DFT results

Q: What does HSE06 give for a W substitutional on Hf complexed with an Y substitutional on Hf in m-hafnium dioxide (charge -1, spin 1, about C1 symmetry, nucleus: W with 7 O at 1.99 to 2.19 Å, part of the defect and with the most spin) (remark: transition-metal guests' couplings missed their lab check; much of the isotropic part may be the PAW potential's error; the PAW potential made test molecules' isotropic parts too large; the orbital term is left out, and may be large; the isotropic part lacks core polarization; in a test radical the isotropic part was over 25% off the all-electron value)?
A: The principal ¹⁸³W hyperfine coupling constant (smallest in magnitude) is -159 MHz, the ¹⁸³W A-tensor principal component with the second-largest absolute value is -179 MHz and the ¹⁸³W hyperfine coupling A$_{zz}$ (principal component with the largest absolute value) is -199 MHz.